DFT results

| Formula | Case | Theory | Remark | Result |
|---|---|---|---|---|
| fluorinated m-HfO2(-111) at a coverage of 18.3 F atoms nm⁻² | N atom (bonded to 3 C, and to Hf of the surface) of intact adsorbed NMe3, coverage 0.76 per nm² | PBEsol ΔSCF on r²SCAN+rVV10 geometries | its lab check passed, but had no case like this; the surface is metastable, as it has a lower form; a bond of the surface opens | E_B(N 1s) (adsorbate-free surface E_vac = 0, calibrated to one experimental line) 406.75 eV |
| β-Si3N4(0001) with 6.0 Si-H and 6.0 NH per nm² | surface N atom (bonded to 2 Si, and to O of the adsorbate; 0.3 Å above the adsorbate-free surface's top heavy atom) beside reacted O3 (split into OH (with H from the slab, on Si), O (on Si) and O (on N)), coverage 0.67 per nm² | PBEsol ΔSCF on r²SCAN+rVV10 geometries | its lab check passed, but had no case like this; other products may be lower; less sure, as electrons probably drifted into a level that the hole pulls down | E_B(N 1s) (adsorbate-free surface E_vac = 0, calibrated to one experimental line) 404.11 eV; N 1s core-level shift with respect to the substrate line 2.49 eV |
| bare AlN(10-10) | surface N atom (bonded to 3 Al, and to Ta of the adsorbate; 0.2 Å above the adsorbate-free surface's top heavy atom) beside reacted Ta(NMe2)5 (split into C8H24N4Ta (on Al and N) and C2H6N (on Al)), coverage 0.59 per nm² | HSE06 ΔSCF on r²SCAN+rVV10 geometries | its lab check passed, but had no case like this; other products may be lower | E_B(N 1s) (adsorbate-free surface E_vac = 0, calibrated to one experimental line) 402.21 eV; N 1s core-level shift with respect to the substrate line 1.09 eV |
| bare Si0.5Ge0.5(100) slab with surface dimers buckled in a p(2 × 2) pattern | N atom (bonded to 3 Si, and to Si of the surface) of intact adsorbed trisilylamine, coverage 0.82 per nm² | PBEsol ΔSCF on r²SCAN+rVV10 geometries | its lab check passed, but had no case like this; one random arrangement of the alloy; at best metastable, as a reacted form is lower | E_B(N 1s) (adsorbate-free surface E_vac = 0, calibrated to one experimental line) 404.10 eV |
| α-cristobalite SiO2(101) with 4.9 Q³ silanols/nm² | N atom (in Cl3H2NW; bonded to 2 H and W) of the adsorbed product of the step O-WCl4* + NH3 → O-WCl3(NH2)* + HCl (earlier: WCl5 binds at O-H and loses Cl as HCl), coverage 0.61 per nm² | HSE06 ΔSCF on r²SCAN+rVV10 geometries | its lab check passed, but had no case like this; the product may have lower forms | E_B(N 1s) (adsorbate-free surface E_vac = 0, calibrated to one experimental line) 404.46 eV |
| TiN(111) slab capped by a complete layer of NH in place of the next N plane | surface N atom (bonded to H and 3 Ti, and to Ga of the adsorbate; 0.2 Å above the adsorbate-free surface's top heavy atom) beside the adsorbed product of the step N-H* + GaMe3 → N-GaMe2* + CH4, coverage 1.08 per nm² | PBEsol ΔSCF on r²SCAN+rVV10 geometries | its lab check passed, but had no case like this; an idealized termination; the product may have lower forms | E_B(N 1s) (E_F = 0, calibrated to one experimental line) 397.22 eV; N 1s core-level shift with respect to the substrate line -0.21 eV |